Simulation summary

bare β-Ga₂O₃(010) slab, etch step (*F)(*O)2(*OH)GaF2 → the surface without it + GaF3(g) (GaF3 leaving; once the site has reacted with 3 HF), 1.37 nm² supercell by r2SCAN+rVV10 (remark: other bonds change too; the surface is metastable, as it has a lower form) → vacuum-aligned highest occupied level of the product slab, free of gaseous products -6.25 eV, slab LUMO energy vs. vacuum after reaction, with any gas-phase product removed -4.40 eV, outward dipole difference per cell, μ_final − μ_initial, between the surfaces after and before the step, with any gaseous product desorbed 0.31 e Å
wurtzite aluminum nitride (P6₃mc), Sc substituting for Al complexed with Li substituting for Al, charge -1, spin 1/2, about Cs symmetry, nucleus: Al with 4 N at 1.88 to 1.91 Å, 2.92 Å from the atom with the most spin by DD-PBE0 on HSE06 geometries → ²⁷Al C_Q 1.87 MHz, N↑ − N↓ in the atom's Voronoi cell -0.002 electrons
RP Ba₄Hf₃O₁₀, (001)-oriented film under +2% biaxial strain, space group I4/mmm by DD-PBE0 on r2SCAN+rVV10 geometries (remark: not checked against measurements; functionals give different space groups) → theoretical energy gap 5.45 eV
aqueous [Sb(OH)₆]⁻ + C₆H₈O₇ ⇌ [Sb(C₆H₅O₇)(OH)₃]⁻ + 3 H₂O, ligand, in any protonation state: citrate by r2SCAN-D4/SMD//B3LYP-D4 with no outer waters (remark: not checked against measurements, and ωB97M-V/SMD's mean absolute error on binding constants is 9.3 log units) → log K value for the reaction at 25 °C 11.3
a-SiO₂-coated a-InGaZnO₄, interstitial O (charge -2; 3.6 Å into the amorphous InGaZnO4 from the interface; nearest its centre are O at 0.0 Å, Zn at 2.1 Å and In at 2.1 Å) in a stack by PBEsol on HSE06 geometries (remark: atoms' shifts narrowly missed their lab check; one small model of the interface; includes a wider rearrangement of the stack) → initial-state ΔBE(O 1s) due to the defect (single atom, 3rd highest ΔBE of 4 site types 2.8 Å from defect center) -0.82 eV, initial-state contribution to the defect-induced O 1s binding-energy shift ΔE_B of an individual atom 2.8 Å from the defect center (algebraically 2nd highest of 4 distinct shifts at that distance) -0.71 eV, change in O 1s binding energy on introducing the defect (initial-state model, single-atom value, highest among 4 kinds of site 2.8 Å from the defect centre) -0.30 eV, defect-induced initial-state Ga 2p CLS of a single atom at 3.0 Å from the centre of the defect -0.60 eV, defect-induced initial-state O 1s CLS of a single atom at 3.0 Å from the centre of the defect -0.69 eV, defect-induced initial-state O 1s CLS of a single atom at 3.1 Å from the centre of the defect -0.35 eV
V_O plus 2 N replacing 2 neighboring O, near the a-HfO₂/a-In₂O₃ heterointerface, 1.0 Å deep in a-HfO₂, measured from interface 1 by HSE (remark: one site in one model; one charge is only metastable; involves a charge at which two N have bonded as N2 or its anion; the defect moves or rebonds away from this site; includes a wider rearrangement of the stack; this method missed its lab check) → +3/+2 trap level above the valence band edge of amorphous In₂O₃ 2.35 eV, +2/+1 trap level above the valence band edge of amorphous In₂O₃ 3.88 eV, +2/0 trap level above the valence band edge of amorphous In₂O₃ 3.12 eV
monoclinic hafnia (P2₁/c), interstitial Li complexed with Ba substituting for Hf, charge 0, spin 1/2, about C1 symmetry, nucleus: Hf with 7 O at 2.02 to 2.22 Å, 2.17 Å from the atom with the most spin by DD-PBE0 on HSE06 geometries (remark: this charge is never the stable one; the isotropic part lacks core polarization) → ¹⁷⁷Hf isotropic hyperfine parameter a_iso -10.6 MHz, axial part (A∥ − A_iso)/2 of the ¹⁷⁷Hf hyperfine tensor -0.56 MHz
IGZO (InGaZnO₄) (P2/m), interstitial F complexed with W substituting for In, cation-ordered model, 6-fold O-coordinated In site, mean neighbour distance 2.19 Å, spin moment 0 μB at charge +2 and 1 μB at charge +1, higher-energy local minimum at charge +1 by HSE06 + one-dimensional multiphonon theory (remark: such values missed their lab check badly, and real capture can be far faster) → nonradiative hole capture coefficient at room temperature, direct multiphonon emission, for a centre initially in charge state +1 9.5e-18 cm³/s
beta-silicon nitride (P6₃/m), interstitial H complexed with antisite Si on the N sublattice, 3-coordinate N site, mean N–Si bond length 1.74 Å, spin-only moments 1 μB (charge -1) and 0 μB (charge -2), charge -2 in a higher-lying local minimum by r²SCAN (remark: one charge is never the lowest (negative U); the pair isn't bound at some charges; this method missed its lab check) → (−/2−) double acceptor level above the valence band 3.78 eV, (−/2−) double acceptor level below the conduction band 1.20 eV
amorphous In-Ga-Zn oxide (In:Ga:Zn = 3:1:1), In atom (bonded to 4 O and 1 H; to 5 O without the defect; 2.02 Å from the defect) at an O vacancy holding two H (charge +2; as one H on metal and a hydroxyl; the missing O was bonded to 2 In and 1 Ga; nearest metals Ga at 1.7 Å, In at 2.3 Å, In at 2.9 Å, In at 3.3 Å and Zn at 3.4 Å) by LAK on r2SCAN geometries (remark: such values missed their lab check, which had only other elements; a learned potential made the glass; includes a lasting rearrangement of the glass) → ¹¹⁵In nuclear quadrupole coupling constant (C_Q) -312 MHz
gaseous Al(NMe2)3, name: tris(dimethylamido)aluminium by CCSD(T)//ωB97X-D3(BJ) → vertical ionisation energy (VIE) 7.97 eV
α-cristobalite SiO₂(101) surface with 4.9 single silanol groups per nm², band of the O-H stretch of OH bonded to Hf (the lower in wavenumber of 2 such; one mode per cell) at the reacting site after the step O-HfCl2(OH)* + H2O → O-HfCl(OH)2* + HCl (earlier: HfCl4 binds at O-H and loses Cl as HCl, then H2O replaces the grafted group's Cl with OH, releasing HCl), 1.6 nm² supercell by GGA-PBEsol (remark: the product may have lower forms) → avg. bond length (stretching bonds) 0.972 Å
4H-silicon carbide, C self-interstitial complexed with antisite Si on the C sublattice, 4H polytype, charge +1, spin 1/2, on the quasi-cubic site of C, about Cs symmetry, nucleus: C with 1 C at 1.43 Å and 3 Si at 1.80 to 1.91 Å, part of the defect and with the most spin by r2SCAN on HSE06 geometries (remark: this charge is never the stable one) → N↑ − N↓ in the atom's Voronoi cell 0.563 electrons
cubic ZnS (F-43m) with In on 6.25% of the Zn sites (1.6×10²¹ cm⁻³), periodic array of neutral dopants, at the undoped r2SCAN lattice, no spin-orbit coupling by LAK on r2SCAN geometries (remark: not checked against measurements; one dopant per cell can't show mixed charge states) → number of free charge carriers in the host bands per impurity atom 0.00
gas-phase formation of AlI₃ and CH₄ from Al(CH₃)I₂ and HI by protonolysis by PBE0-D3(BJ)//ωB97X-D3(BJ) → enthalpy of reaction at 298 K -133.8 kJ/mol
bare ZrN(100), ordered monolayer of the amine C6H7N (R-NH2 → RNH2*, R = phenyl), 4.77 molecules per nm², 2 per cell by BEEF-vdW on rev-vdW-DF2 geometries (remark: this kind of calculation missed its lab check; such changes were mostly too negative; its size may be too small, as electrons may leak into the layer) → work function change upon coating -0.81 eV
amorphous Ga-Zn oxide (Ga:Zn = 1:1), O atom (of a hydroxyl; neighbours Ga at 1.98 Å (which has 5 O), Zn at 1.98 Å (4 O), Zn at 2.00 Å (4 O); H at 1.019 Å; 1.02 Å from the defect) at interstitial H (charge +1; as a hydroxyl; nearest metals Zn at 2.3 Å, Ga at 2.3 Å, Zn at 2.4 Å, Ga at 2.6 Å and Ga at 2.6 Å), 1 eV broadening, energy scale calibrated to ZnO's measured peak by r2SCAN with half a core hole (remark: not checked against measurements; a learned potential made the glass) → maximum cross-section σ_max of the 1st of 3 O K-edge absorption peaks 1.30 Mb, O K-edge XANES peak height (absolute cross section, 2nd of 3 peaks) 1.27 Mb, O K-edge XAS peak height (absolute cross section, 3rd of 3 peaks) 0.57 Mb
zinc-blende Al₀.₆₇Sc₀.₃₃N co-doped with 8.33% Hf on the cation sublattice and 8.33% C on the anion sublattice, zero external stress, random alloy modelled by one Al₂₈Sc₁₆Hf₄C₄N₄₄ SQS by DFT-LDA (remark: not checked against measurements) → total energy relative to the wurtzite structure 150.6 meV per formula unit
amorphous In-Zn-O with In:Zn = 1:2, Zn atom (bonded to 4 O at 1.94 to 2.08 Å), sample 7, generated by quenching, no defect introduced by HSE06 on r2SCAN geometries (remark: such values missed their lab check; a learned potential made the glass) → ⁶⁷Zn quadrupolar coupling constant C_Q 18.2 MHz
bare tetragonal SrTiO3(001), SrO-ended, ordered monolayer of the amine C6H7N (R-NH2 → RNH2*, R = phenyl), 3.3 molecules per nm², 1 per cell by r2SCAN+rVV10 on rev-vdW-DF2 geometries (remark: this kind of calculation missed its lab check; such changes were mostly too negative) → coating-induced work function change Δφ from the vacuum level shift under flat-band conditions 0.35 eV
a Ge dangling bond (backed by three Ge) near the interface of SiO2 on Ge(001), 1.1 Å into the Ge from interface 2, total charge 0, reaction: Ge• + H2O → Ge-OH + H by r2SCAN+rVV10 (remark: one path at one site in one model; the released atom ends up bonded, not free; not checked against measurements) → initial-state energy on the reaction path, measured from the bare neutral dangling bond and isolated H₂O -0.62 eV, relative energy of the final state (zero: separated neutral dangling bond and H₂O gas molecule) 0.42 eV
HCHO(ads) → CH₂(ads) + O(ads) on Ir(111) at a Cl precoverage of 7.8 nm⁻², 1.03 nm² surface supercell by rev-vdW-DF2 (remark: this method missed its lab check on clean surfaces' barriers; the barrier may be too high, as the path starts above the reactants' lowest state; the search may have missed a lower arrangement of the layer; a lower path, on which other bonds change too, may exist) → saddle-point energy with respect to the gaseous reactant 1.77 eV, change in apparent activation energy relative to the clean surface, both measured from the gas phase 1.87 eV
hafnium silicate (HfSiO₄) (I4₁/amd), Fe substituting for Hf, spin magnetic moments of 5 and 4 μB in charge states -1 and -2, respectively by HSE (remark: such values missed their lab check) → lattice relaxation energy in charge state -1, starting from the relaxed structure of charge state -2 0.91 eV, Huang–Rhys factor for lattice relaxation after the charge-state change -2 → -1, evaluated in charge state -1 16, ħΩ (charge -1, -1/-2 configuration coordinate) 48 meV, lattice relaxation energy in charge state -2, starting from the relaxed structure of charge state -1 0.91 eV, Huang–Rhys factor for lattice relaxation after the charge-state change -1 → -2, evaluated in charge state -2 16, ħΩ (charge -2, -1/-2 configuration coordinate) 47 meV
O vacancy with 2 N in place of 2 O beside it near the interface of SiO2 on the polar faces of GaN, Ga-face (0001) GaN/a-SiO₂ interface 1, 0.7 Å into the SiO₂ by TASK (remark: one site in one model; one charge is only metastable; the defect moves or rebonds away from this site; includes a wider rearrangement of the stack; the same calculation in HSE06 missed its lab check) → energy of the -1/-2 transition level relative to the valence-band edge of GaN 3.52 eV
clean Pt(111), ordered monolayer of the carboxylic acid C13H23F3O2 (R-COOH → RCOO* + ½ H2, R = 12,12,12-trifluorododecyl), 4.28 × 10¹⁴ molecules/cm², 2 per cell by rev-vdW-DF2 (remark: this kind of calculation missed its lab check; such changes were mostly too negative) → work function change upon coating -0.63 eV
Si₂H₆ adsorbed on Si-terminated TaSi₂(101̄2) with 11.8 × 10¹⁴ atoms/cm² of predeposited Si, 1.53 nm² surface supercell by rev-vdW-DF2 (remark: this method missed its lab check on clean surfaces) → binding energy to the surface (negative if bound) -0.48 eV
clean Ta(110), reaction Co(C5H5)(CO)* → Co(C5H5)* + CO* (further dissociation; following CoCp(CO)2 → Co(C5H5)(CO)* + CO*; the grafted Co is bonded to four Ta of the surface), surface cell area 1.23 nm² by RPBE//r2SCAN+rVV10 (remark: not checked against measurements; a structure isn't fully relaxed; its electronic state is in doubt; the saddle may be that of another motion) → activation energy barrier (E_a) 0.85 eV, barrier for the reverse reaction 1.05 eV
rutile TiO2 (P42/mnm), Co on Ti's site, charge +2, spin 3/2, about Cs symmetry, nucleus: O with 1 Co at 1.81 Å and 2 Ti at 2.22 to 2.24 Å, 2.57 Å from the atom with the most spin by HSE (remark: a lower, rearranged state exists) → isotropic ¹⁷O HFCC -21.0 MHz, anisotropic ¹⁷O hyperfine coupling constant b (A∥ = a + 2b) -39.9 MHz, e²qQ/h for ¹⁷O -11.1 MHz, nuclear quadrupole coupling asymmetry η 0.85, N↑ − N↓ in the atom's Voronoi cell 0.828 electrons, l = 0 projected spin population in the atom's PAW sphere 0.014 electrons
free-standing ZrO₂ slab (parent phase: polar orthorhombic Pca21, orientation: (111), cation layers: 6), polar axis c, with 1 × (OH⁻ added on the positive face and H⁺ added on the negative face), doped with 1 Si for Zr per 46 Å² cell, dopants in the outermost cation layer at the polarization's positive face by r2SCAN+rVV10 (remark: this method missed its lab check) → E_seg(Si) relative to a mid-film site (negative means segregation is preferred) -1.451 eV per Si
the reaction Ti(CH3CH(CH3)O)4* → Ti(CH3CH(CH3)O)3* + CH3CH(CH3)O* on Si-terminated C54-TiSi2(111) precovered with 13.2 H per nm², 1.82 nm² cell by optB88-vdW//rev-vdW-DF2 (remark: the same calculation in rev-vdW-DF2 missed its lab check on clean surfaces' barriers; the layer has a lower arrangement that the search missed; the saddle has no imaginary mode on a rigid slab; the surface itself rearranges; the search may have missed a lower arrangement of the layer; may include a further rebuilding of the surface; any barrier to entering the layer is left out) → saddle-point energy with respect to the gaseous reactant -0.85 eV
gallium arsenide (GaAs) (F4̄3m), beryllium interstitial at the As-core 30-degree Shockley partial, Burgers vector 1/6⟨112⟩, line along ⟨110⟩, glide plane (111), core structure: glide set, with its core atoms paired along the line, one defect per 16.0 Å of line by r²SCAN → distance between beryllium and its closest atom in the bulk, charge +2 2.41 Å, q_Löwdin(Be), bulk, defect charge +2 1.48 e
As vacancy with added NH near the interface of Al2O3 on cation-terminated In0.5Ga0.5As(001), 2.0 Å deep in In₀.₅Ga₀.₅As, from interface 1 at its cation-terminated top (001) face bordering Al₂O₃ by TASK (remark: one site in one model; one charge is only metastable; the same calculation in HSE06 missed its lab check) → energy of the +1/0 transition level relative to the valence-band edge of In₀.₅Ga₀.₅As 1.20 eV, energy of the +1/-1 transition level relative to the valence-band edge of In₀.₅Ga₀.₅As 0.89 eV